Computed values

zinc-blende GaP (F-43m), Re on Ga's site, in its lowest form at each charge; HSE (remark: not checked against measurements); triply degenerate eigenvalue of the elastic dipole tensor (q = +1, E_F = E_v, > 0 for dilatation of the crystal) 0.3 eV